Q: What does r²SCAN give for CmCl₃ in P6₃/m?
A: The calculated electronic band gap is 3.85 eV.

Task: estimate the r²SCAN, of the electrons alone, at long wavelengths result for MgCa₂PN in Ima2.
Answer: real part of the refractive index 2.659 and Δn 0.044

Q: What does r²SCAN+rVV10 give for ordered Ba₂CdSb₀.₅As₁.₅ in Cm?
A: The average volume per atom is 33.5 A^3/atom.

Task: estimate the optB86b-vdW result for Ru₂BaP₂ in I4/mmm.
Answer: net magnetic moment μ 0.00 μB per atom

Q: What does r²SCAN give for AuPd₂BaP in P4/nmm?
A: The ω_max(Γ) without LO-TO splitting is 299 cm⁻¹, the frequency of the lowest-lying optical mode is 50 cm⁻¹ and the vibrational frequency of barium moving in phase with its own copies is 95 cm⁻¹.

Task: estimate the r²SCAN result for Ba2Ga2H9F in R3.
Answer: average volume per atom 13.3 A^3/atom

Q: What does HSE06 give for BiCl2F in P21/m?
A: The calculated minimum direct energy gap is 4.14 eV.

Q: What does HSE06 give for CdHgZr in F4̄3m?
A: The calculated electronic band gap is 0.32 eV.

Q: What does HSE06 give for TaO₂I in Cmcm?
A: The calculated minimum direct energy gap is 1.85 eV.

Task: estimate the r²SCAN+rVV10 result for ZnBr₃Cl in Pmma.
Answer: heat of formation -0.70 eV per atom

Task: estimate the HSE06 result for LuLa₅F₁₈ in P1.
Answer: calculated electronic band gap 9.77 eV

Q: What does r²SCAN give for Li₅O₄H₃ in Ama2?
A: The net magnetic moment μ is 0.00 μB per atom.